interstitial O in amorphous In-Ga-Zn-O with an In:Ga:Zn atomic ratio of 2:3:1, E$_{F}$ = E$_{c}$, μ = ½E(O$_{2}$), O_a–O_b peroxo species when q = 0, r(O_a–In) = 2.11, 2.17 Å, r(O_b–In) = 2.12, 2.12 Å
functional: HSE06 hybrid DFT
remark: a learned potential made the glass; not checked against measurements, and a related check on crystals missed; a single hole may be bound too weakly; one site in one model; a lower form of another sort isn't counted
formation energy (charge -1): 0.31 eV

surface-bound BO on PtSi (011) in the b < a < c axis setting, Si-terminated
functional: r2SCAN+rVV10//rev-vdW-DF2
remark: the same calculation in rev-vdW-DF2 missed its lab check
formation energy (against BH3(g), H2O(g) and H2(g)): -1.75 eV

O-vacancy defect near the Hf$_{0.5}$Zr$_{0.5}$O$_{2}$(100) (orthorhombic)/SiO$_{2}$ (amorphous) interface, 3.0 Å into the orthorhombic Hf0.5Zr0.5O2 from interface 1, at a site bonded to 2 Hf + 2 Zr, Fermi level at the VBM of orthorhombic Hf0.5Zr0.5O2, against O2 molecules
functional: r2SCAN meta-GGA
remark: one site in one model; not checked against measurements
formation energy (charge +1): 3.13 eV
formation energy (charge 0): 6.54 eV
formation energy (charge -1): 10.77 eV
formation energy (charge -2): 15.09 eV

+2 charged peroxide defect (self-trapped holes) in amorphous In$_{2}$O$_{3}$, within a few angstroms of a valence-band-edge oxygen atom, originally with indium neighbors at 2.06, 2.15 and 2.17 Å, Fermi energy at the conduction band edge, with respect to the perfect film
functional: HISS
remark: a learned potential made the glass; not checked against measurements, and a related check on crystals missed; one site in one model
formation energy (charge +2): 2.67 eV

Se vacancy near the interface of amorphous HfO2 on monolayer WSe2, 1.6 Å into the monolayer WSe2 from interface 1, at a site bonded to 3 W, Fermi level at the VBM of monolayer WSe2, against trigonal Se
functional: r2SCAN+rVV10
remark: one site in one model; not checked against measurements
formation energy (charge 0): 3.21 eV
formation energy (charge -1): 4.19 eV
formation energy (charge -2): 5.65 eV

N occupying the oxygen site in a-Ga$_{2}$O$_{3}$, O site, d(Ga–O) = 1.86, 1.90, 1.92 Å in the defect-free cell, E$_{F}$ = E$_{CBM}$, chemical potentials from ½N$_{2}$ and ½O$_{2}$
functional: HSE06 (relaxed in HSE06)
remark: a learned potential made the glass; not checked against measurements, and a related check on crystals missed; one site in one model
formation energy (charge +1): 6.25 eV
formation energy (charge 0): 4.92 eV
formation energy (charge -1): 3.34 eV

O interstitial in amorphous In-Ga-O (In:Ga = 1:2), E$_{F}$ = E$_{c}$, μ = ½E(O$_{2}$), O_a–O_b peroxo species when q = 0, r(O_a–Ga) = 1.88, 2.12 Å, r(O_b–Ga) = 2.00, 2.01 Å
functional: HISS
remark: a learned potential made the glass; not checked against measurements, and a related check on crystals missed; one site in one model
formation energy (charge 0): 1.06 eV

Ni(111) with adsorbed CHCHCH
functional: rev-vdW-DF2
remark: this method missed its lab check
formation energy (against CH4(g) and H2(g)): 2.96 eV

F on O's site in amorphous In-Ga-Zn oxide (In:Ga:Zn = 3:1:2), at an O site originally bonded to In at 2.10 Å, In at 2.18 Å, In at 2.21 Å, In at 2.27 Å, Fermi level at the conduction band minimum, against ½F2 and ½O2
functional: r2SCAN meta-GGA
remark: a learned potential made the glass; not checked against measurements; one site in one model
formation energy (charge +1): -1.44 eV

F interstitial in amorphous In-Ga-O (In:Ga = 3:1), fluoride site in the -1 state, F–cation distances 1.86 Å (Ga) and 2.55 Å (In), E$_{F}$ at the CB edge, ref. ½F$_{2}$
functional: HSE06 hybrid DFT
remark: a learned potential made the glass; not checked against measurements; one site in one model
formation energy (charge -1): -2.76 eV

Ni(CH3CH(CH3)NC(CH3)NC(CH3)CH3) adsorbed on Ni-terminated δ-Ni2Si(100) (axes b < a < c)
functional: rev-vdW-DF2
remark: this method missed its lab check
formation energy (against Ni(s), CH4(g), NH3(g) and H2(g)): 5.36 eV

Si-terminated hexagonal MoSi$_{2}$(10$\bar{1}$1) with adsorbed CH$_{3}$CH$_{2}$CHC
functional: optB88-vdW//rev-vdW-DF2
remark: the same calculation in rev-vdW-DF2 missed its lab check
formation energy (against CH4(g) and H2(g)): 2.97 eV

O-site F in amorphous Ga-Zn mixed oxide ([Ga]:[Zn] = 1:1), relative to half a molecule each of F$_{2}$ and O$_{2}$, electron chemical potential at the CBM, O site with original nearest neighbours Ga at 1.80, 1.83 Å and Zn at 1.95 Å
functional: DD-PBE0
remark: a learned potential made the glass; not checked against measurements; one site in one model
formation energy (charge +1): 0.32 eV
formation energy (charge -1): 0.19 eV

O-site Cl in amorphous Ga-Zn mixed oxide ([Ga]:[Zn] = 1:5), n-type limit (E$_{F}$ at the CBM), ½Cl$_{2}$ and ½O$_{2}$ reservoirs, O site with pre-defect bonds to Zn of 1.96, 2.00, 2.02 and 2.03 Å
functional: HSE06 (relaxed in HSE06)
remark: a learned potential made the glass; not checked against measurements; one site in one model; the ion has left its site, so it's more like an interstitial near a neutral vacancy
formation energy (charge -1): 3.33 eV

interstitial C near the interface of SiO2 on 4H-SiC(1-100), 1.1 Å into the amorphous SiO2 from interface 1, bonded to 1 C + 1 O at charge +2, bonded to 1 O + 2 Si at charge -2, Fermi level at the VBM of 4H-SiC, against graphite
functional: HSE06 hybrid DFT
remark: one site in one model; includes a wider rearrangement of the stack; not checked against measurements
formation energy (charge -1): 6.49 eV

Ru(cyclo[CCHCHCHCH]) adsorbed on Ru(10-15)
functional: RPBE//rev-vdW-DF2
remark: the same calculation in rev-vdW-DF2 missed its lab check
formation energy (against Ru(s), CH4(g) and H2(g)): 5.89 eV

Ni(CH3CH(CH3)NCHCHNC(CH3)CH3) adsorbed on Al/Ni-terminated NiAl(110)
functional: rev-vdW-DF2
remark: this method missed its lab check
formation energy (against Ni(s), CH4(g), NH3(g) and H2(g)): 7.29 eV

P(ads) on Rh(211)
functional: RPBE//rev-vdW-DF2
remark: the same calculation in rev-vdW-DF2 missed its lab check
formation energy (against PH3(g) and H2(g)): -2.42 eV

interstitial molecular O$_{2}$ in low-density amorphous InGaZnO$_{4}$ (ρ = 5.53 g/cm³), next to a void, where at charge 0 it settles as triplet-state O$_{2}$, both O atoms lacking metal bonds, Fermi level at the bottom of the conduction band, O$_{2}$ gas as the reference state
functional: HSE06 hybrid DFT
remark: a learned potential made the glass; not checked against measurements, and a related check on crystals missed; without dispersion; one site in one model
formation energy (charge 0): 0.10 eV
formation energy (charge -1): 0.22 eV
formation energy (charge -2): -0.10 eV

interstitial O near the interface of amorphous HfO2 on amorphous In3GaZn2O8, 1.8 Å into the amorphous In3GaZn2O8 from interface 1, bonded to 1 Hf + 1 O at charge +2, bonded to 1 Hf + 2 Zn at charge -2, Fermi level at the VBM of amorphous In3GaZn2O8, against O2 molecules
functional: HSE06 hybrid DFT
remark: one site in one model; its depth differs with its charge; not checked against measurements
formation energy (charge +2): -0.28 eV
formation energy (charge +1): 0.27 eV
formation energy (charge -1): 2.78 eV
formation energy (charge -2): 4.02 eV

atomic Al adsorbed on Al-terminated θ-CuAl2(001)
functional: rev-vdW-DF2
remark: this method missed its lab check
formation energy (against Al(s)): 0.06 eV

substitutional N at the O site in a-InGaZnO with In:Ga:Zn = 1:4:1, oxygen position formerly bound to zinc at 1.96 and 1.98 Å, gallium at 2.02 Å and indium at 2.17 Å, Fermi level at the bottom of the conduction band, relative to half a molecule each of N$_{2}$ and O$_{2}$
functional: HSE06 (relaxed in HSE06)
remark: a learned potential made the glass; not checked against measurements, and a related check on crystals missed; one site in one model
formation energy (charge 0): 4.90 eV
formation energy (charge -1): 3.51 eV

H2O impurity (one molecule, intact or as two OH) in amorphous 1:2:1 In-Ga-Zn oxide, at a site beside a void where it rests at charge 0 as two hydroxyls, with O bonded to In at 2.12 Å, In at 2.13 Å, and O bonded to Ga at 1.92 Å, Ga at 1.99 Å, Fermi level at the conduction band minimum, against water vapour
functional: r2SCAN meta-GGA
remark: a learned potential made the glass; not checked against measurements, and a related check on crystals missed; without dispersion; one site in one model; includes a lasting rearrangement of the glass
formation energy (charge 0): -1.47 eV

CHOH* on F-precovered Mo(110), 7.1 F nm⁻², lateral cell area: 1.12 nm²
functional: optB88-vdW//rev-vdW-DF2
remark: the same calculation in rev-vdW-DF2 missed its lab check on clean surfaces; the layer rearranges into a higher form than its reference, and a lower one may exist
formation energy (against CH4(g), H2O(g) and H2(g)): 1.38 eV